Calculated properties

compound	space group	system	theory	remark	conduction band minimum below the vacuum level [eV]	experiment
(11-20)-oriented GaAlPSb surface	R3m	thickness t = 8.3 Å	PBE+D3	-	4.06	-
(010)-oriented InGaS3 surface	Cc	thickness t = 10.0 Å	rSCAN	-	5.04	-
(001)-oriented rocksalt CsCl surface	-	thickness t = 13.8 Å	HSE06@PBE	-	0.85	-
(010)-oriented ordered Ga0.5Al0.5Sb surface	Pmc21	thickness t = 7.5 Å	DFT-r2SCAN	-	3.95	-
(11-20)-oriented MgGeN2 surface	P3m1	thickness t = 6.4 Å	vdW-DF-C09	-	3.83	-
(001)-oriented PbCl2-type BaI2 surface	-	thickness t = 5.3 Å	DFT-PBEsol	-	2.68	-
(110)-oriented ordered Ge0.5Si0.5O2 surface	C2221	thickness t = 10.0 Å	PBE0@PBE	-	3.25	-
(10-10)-oriented AlN surface	-	thickness t = 5.4 Å	DFT-r2SCAN	-	2.85	AlN (wurtzite, P63mc): electron affinity 1.9 eV (298 K)
KO3Cl	-	film, in (010) orientation,, ~8 Å thick	DFT-PBEsol	-	1.60	-
BO2N	Pmm2	two-dimensional (2D) nanosheet, 1 ML	HSE06@PBE	doubtful	6.23	-
KSnAs	-	film, in (10-10) orientation,, roughly 7 Å in thickness, outermost As sites occupied by P	DFT-PBEsol	-	2.69	-
(11-20)-oriented SnGe2Se2Te surface	P3m1	thickness t = 6.2 Å	optB88-vdW	-	4.41	-
BiSbTe3	-	two-dimensional (2D) nanosheet	DFT-PBEsol	-	4.37	-
WSSe	-	Cr substituting for W in a sheet, 8.33% Cr	LAK	doubtful	3.72	-
AgBP2S6	C2	two-dimensional (2D) nanosheet, 1 ML	rVV10	-	4.60	-
Ba2HF3	R3m	(11-20) surface, 8.7 Å film	PBE0@PBE	-	0.42	-
ZrOS	P3m1	sheet, 2 layers	HSE06@PBE	doubtful	2.38	-
(11-20)-oriented ordered Ga0.5Al0.5P surface	P3m1	thickness t = 7.6 Å	HSE06+D3(BJ)	-	3.64	-
(100)-oriented Li2GeO3 surface	Cmc21	thickness t = 9.6 Å	WC	-	2.30	-
Ge5STe4	Cm	(010) surface, 4.1 Å film	DFT-PBEsol	-	3.95	-
(010)-oriented ordered In0.4Ga0.6As surface	Cm	thickness t = 6.2 Å	DFT-r2SCAN	-	4.60	-
(100)-oriented ordered Zr0.5Ti0.5O2 surface	Pmma	thickness t = 9.7 Å	LDA+U	-	3.97	-
wurtzite InN	P63mc	(10-10) surface, 15.3 Å film	PBEsol+D3(BJ)	-	5.01	InN (P63mc): electron affinity 5.8 eV (approximate value)
(11-20)-oriented ordered Sn0.25Si0.75 surface	R3m	d_slab = 8.1 Å, hydrogen termination	HSE06@PBE	-	3.26	-
α-quartz SiO2	P3221	(0001) surface, 7.3 Å film	RPBE+D3	-	4.58	SiO2 (amorphous): electron affinity 0.9 eV (300 K, approximate)
(010)-oriented M'-type YTaO4 surface	-	thickness t = 10.8 Å	DFT-PBE	-	3.48	-
(010)-oriented CaMgSi surface	Pnma	thickness t = 6.6 Å	DFT-PBEsol	-	3.67	-
(11-20)-oriented 4H-ZnS surface	-	thickness t = 7.7 Å	DFT-PBE	-	3.61	ZnS (phase not stated): electron affinity 3.9 eV (300 K)
(10-10)-oriented wurtzite CdTe surface	P63mc	thickness t = 15.9 Å	DFT (LDA)	-	4.38	CdTe (zinc blende, F-43m): electron affinity 4.28 eV (300 K)
PbBr2	-	two-dimensional (2D) nanosheet	PW91	-	4.33	-
GeSb2Te4	R3m	two-dimensional (2D) nanosheet, 2 layers thick	SCAN	doubtful	4.29	-
(11-20)-oriented CuPt-ordered In0.5Ga0.5P surface	-	thickness t = 8.1 Å	MS2	-	3.92	-